Computed values

With r2SCAN+rVV10, we obtain for Cs2Ag2HfS4 in C222 a highest phonon frequency of 370 cm-1, a mean phonon frequency of 148 cm-1, a Debye temperature of the mean phonon frequency of 284 K, a widest phonon gap of 91 cm-1, a zero point energy of 27.5 meV/atom and an isochoric specific heat at 298 K of 0.268 J/(g K).

With r2SCAN and r2SCAN+rVV10, we obtain for BaSb2O4 in C2/m an electronic permittivity of 3.73, an ionic permittivity of 22.0, a refractive index of 1.93, a birefringence of 0.233, a reflectance below the gap of 0.101 and an electronic polarisability of 16.4 Å³ per formula unit.

Calculations on ZnSeO3 in Pbca (at a temperature of 600 K) with r2SCAN meta-GGA yield a cubic forces at classical thermal displacements percent of harmonic of 22, a four phonon percent of heat carrying phonons scattering of 21 and a tunnelling percent of conductivity of 38.

With r2SCAN+U, we obtain for Mn2ScInO6 in R3 a highest phonon frequency of 619 cm-1, a highest longitudinal phonon frequency at gamma of 609 cm-1, a mean phonon frequency of 349 cm-1, a Debye temperature of the mean phonon frequency of 670 K, a widest phonon gap of 7 cm-1 and a zero point energy of 64.9 meV/atom.

With r2SCAN meta-GGA, we obtain for Rb2Al2Sb2O7 in P-3m1 (at a temperature of 300 K) a cubic forces at classical thermal displacements percent of harmonic of 17, a four phonon percent of heat carrying phonons scattering of 15 and a tunnelling percent of conductivity of 7.

With r2SCAN meta-GGA, we obtain for GaAl4P5 in Imm2 a nearest neighbours (Al–P) of 2.37 Å and a nearest neighbours (Ga–P) of 2.37 Å.

With r2SCAN meta-GGA, we obtain for Ac2O2Se in P-3m1 a vibrational free energy (50 K) of 36 meV/atom, a vibrational free energy (100 K) of 32 meV/atom, a vibrational free energy (200 K) of 14 meV/atom, a vibrational free energy (298 K) of -15 meV/atom, a vibrational free energy (600 K) of -144 meV/atom and a vibrational free energy (1000 K) of -374 meV/atom.

With r2SCAN meta-GGA, we obtain for BaTeF6 in Fdd2 (remark: signs depend on the cell's orientation) an ions' part of the Pockels coefficient (r33) of 2.32 pm/V, an ions' part of the Pockels coefficient (r42) of 1.49 pm/V, an ions' part of the Pockels coefficient (r23) of 0.35 pm/V, an ions' part of the Pockels coefficient (r51) of 0.45 pm/V and an ions' part of the Pockels coefficient (r13) of 0.11 pm/V.

Calculations on CB electrons in 10H-ZnS with r2SCAN + SOC yield a Seebeck coefficient at 900 K (doping 1e+18 per cm³) of -438 μV/K, a Seebeck coefficient at 900 K (doping 1e+19 per cm³) of -245 μV/K and a Seebeck coefficient at 900 K (doping 1e+20 per cm³) of -89 μV/K.

With HSE06 + SOC, we obtain for hole transport in K2AlF5 in P4/mmm (remark: The holes are so heavy that they may hop rather than move in bands, which the calculation assumes) a Seebeck coefficient at 300 K (doping 1e+18 per cm³) of 762 μV/K, a Seebeck coefficient at 300 K (doping 1e+19 per cm³) of 564 μV/K, a Seebeck coefficient at 300 K (doping 1e+20 per cm³) of 366 μV/K and a Seebeck coefficient at 300 K (doping 1e+21 per cm³) of 176 μV/K.

Calculations on MgZnO2 in Pmc21 with HSE06 hybrid DFT yield an electronic permittivity of 3.17, a refractive index of 1.78, a birefringence of 0.024, a reflectance below the gap of 0.079 and an electronic polarisability of 4.73 Å³ per formula unit.

With r2SCAN meta-GGA, we obtain for antiperovskite Co3CuN a mean on site force constant (Co) of 194 N/m, a mean on site force constant (Cu) of 89 N/m and a mean on site force constant (N) of 348 N/m.

Calculations on CB electrons in ZrBeSi in P63/mmc with r2SCAN + SOC (remark: The undoped crystal's own electrons and holes change the coefficient by 10 μV/K or more up to 10²¹ per cm³ at 300 K, up to 10²¹ at 600 K and up to 10²¹ at 900 K, and the second set's often at heavier doping and lower temperature too. Those values hang on the overlap, and on giving electrons and holes the same relaxation time. HSE06 gives these bands no gap) yield a highest power factor over relaxation time (300 K) of 11 ×10¹⁰ W/(m K² s), a highest power factor over relaxation time (600 K) of 32 ×10¹⁰ W/(m K² s) and a highest power factor over relaxation time (900 K) of 44 ×10¹⁰ W/(m K² s).

Calculations on Ca6S5 in C2/m with r2SCAN+rVV10 (remark: without LO-TO splitting) yield a top optical phonon of 271 cm⁻¹.

With HSE06 hybrid DFT, we obtain for Sr2ErRuO6 double perovskite an electronic permittivity of 4.81, a refractive index of 2.19, a birefringence of 0.017, a reflectance below the gap of 0.140 and an electronic polarisability of 18.0 Å³ per formula unit.

Calculations on garnet-type Mn3Cr2Ge3O12 with r2SCAN+U and HSE06 yield an electronic permittivity of 3.91, an ionic permittivity of 9.66, a refractive index of 1.98, a birefringence of 0.000, a reflectance below the gap of 0.108 and an electronic polarisability of 25.7 Å³ per formula unit.